With DFT (r2SCAN), we obtain for interstitial H next to interstitial H (Hᵢ–Hᵢ) in rhombohedral AlLaO₃ (charge 0, Ci symmetry, atom: the other of the defect's two H, with 1 H and 2 La as neighbours) a single-atom (Einstein) wavenumber (stiffest axis, with all other atoms held) of 2846 cm-1, a single-atom (Einstein) wavenumber (middle axis, with all other atoms held) of 1596 cm-1 and a single-atom (Einstein) wavenumber (softest axis, with all other atoms held) of 836 cm-1.
Calculations on a Cd dopant on a Ga site next to a S dopant on a N site (Cd_Ga–S_N) in wurtzite GaN (charge 0, Cs symmetry, atom: the defect's S, with 3 Ga and 1 Cd as neighbours) with DFT (r2SCAN) yield a single-atom (Einstein) wavenumber (stiffest axis, with all other atoms held) of 396 cm-1, a single-atom (Einstein) wavenumber (middle axis, with all other atoms held) of 394 cm-1 and a single-atom (Einstein) wavenumber (softest axis, with all other atoms held) of 350 cm-1.
Calculations on a N dopant on an O site next to a Ta dopant on a Hf site (N_O–Ta_Hf) in o-HfO₂ in No. 29 (charge +2, at a 3-fold site of O, C1 symmetry, atom: the defect's N, with 1 O, 1 Ta and 2 Hf as neighbours) with DFT (r2SCAN) yield a single-atom (Einstein) wavenumber (stiffest axis, with all other atoms held) of 689 cm-1, a single-atom (Einstein) wavenumber (middle axis, with all other atoms held) of 531 cm-1 and a single-atom (Einstein) wavenumber (softest axis, with all other atoms held) of 452 cm-1.
With RPBE at r²SCAN's lattice, we obtain for Mg on Al's site in α-Al2O3 in R-3c (charge -1, C3 symmetry, atom: the defect's Mg, with 6 O as neighbours) a single-atom (Einstein) wavenumber (stiffest axis, with all other atoms held) of 454 cm-1.
Calculations on C on Si's site next to C on Si's site in 4H-SiC in P63mc (4H polytype, charge +1, C1 symmetry, atom: the defect's C with the shorter distance to its nearest C, with 3 C as neighbours) with DFT (r2SCAN) yield a single-atom (Einstein) wavenumber (stiffest axis, with all other atoms held) of 833 cm-1, a single-atom (Einstein) wavenumber (middle axis, with all other atoms held) of 819 cm-1 and a single-atom (Einstein) wavenumber (softest axis, with all other atoms held) of 609 cm-1.
With DFT (r2SCAN), we obtain for B on C's site next to Mg on C's site in C in Fd-3m (charge 0, Cs but nearly C3v symmetry, atom: the defect's B, with 3 C and 1 Mg as neighbours) a single-atom (Einstein) wavenumber (stiffest axis, with all other atoms held) of 1036 cm-1, a single-atom (Einstein) wavenumber (middle axis, with all other atoms held) of 1014 cm-1 and a single-atom (Einstein) wavenumber (softest axis, with all other atoms held) of 913 cm-1.
With RPBE at r²SCAN's lattice, we obtain for a B dopant on an Al site next to a C dopant on a N site (B_Al–C_N) in wurtzite AlN in No. 186 (charge 0, C1 but nearly Cs symmetry, atom: the defect's B, with 1 C and 3 N as neighbours) a single-atom (Einstein) wavenumber (stiffest axis, with all other atoms held) of 753 cm-1.
Calculations on Si on Zr's site next to a vacancy of O in monoclinic ZrO2 in P21/c (charge 0, at a 3-fold site of O, C1 symmetry, atom: the defect's Si, with 3 O as neighbours) with RPBE at r²SCAN's lattice yield a single-atom (Einstein) wavenumber (stiffest axis, with all other atoms held) of 452 cm-1.